With DFT-LDA, we obtain for RhC4N2H4Br2 in Cmmm, orthorhombic (remark: doubtful) a heat of formation of -0.32 eV/atom.